Calculated properties

Q: What does r²SCAN+SOC give for Zn3Sn3Sb4P2 in Cm, monoclinic (remark: doubtful: it includes the strain energy of another functional's geometry)?
A: The energy of mixing from ZnSnP2 and ZnSnSb2 in the R3m structure is 27.44 meV/atom.